Simulation summary

Q: What does r2SCAN+rVV10 give for Hg2ZnO3 (space group P63/mmc)?
A: The calculated Eg is 0.00 eV.

Q: What does HSE give for Y2Fe2O5F2 (space group I4_1/amd)?
A: The calculated Eg is 2.26 eV.

Q: What does r²SCAN give for Ba2Sc2Se5 (space group Pnna)?
A: The calculated Eg is 1.83 eV.

Q: What does r²SCAN give for NiPd11Tl4H3 (space group P4/mmm)?
A: The calculated Eg is 0.00 eV.